DFT results

SevenNet-l3i5 (machine-learned potential) predicts that a neutral Al vacancy in B2 RuAl [Pm-3m] (32-atom cell, Ru-rich) has a formation enthalpy of 3.22 eV. PBE predicts that the (001) surface of rock-salt CaO [Fm-3m] (14.5 Å film) has a VBM depth below vacuum of 4.06 eV. PBE gives CdO2Zn [Pmc2_1] a lattice constant a of 3.440 Å, a lattice parameter b of 6.072 Å, a lattice parameter c of 5.579 Å, a density of 5.979 g/cc, an average nearest-neighbor distance ⟨dNN⟩ of 2.057 Å and an average bond length from Cd to its 4 closest atoms of 2.229 Å. LDA predicts that the InN3Sc2(001) surface [Immm] (14.5 Å film) (remark: doubtful: it includes the strain energy of another functional's geometry) has a surface energy of 3.04 J m⁻². WC predicts that AgCo4Cu3 [P-6m2] has a net magnetic moment μ of 0.79 μ_B/atom. PBE predicts that the (100) surface of WMoSi4 [Cmmm] (4.6 Å film) has an E_vac − EF of 4.27 eV. r2SCAN predicts that NaAg3C2O6 [P-3m1] (remark: doubtful) has a hole effective mass (harmonic mean over directions) of 1.553 m0. PBE+D3(BJ) gives GePTe2Ti [R3m] an elastic stiffness coefficient c33 of 58.30 GPa and an elastic stiffness coefficient c44 of 19.34 GPa.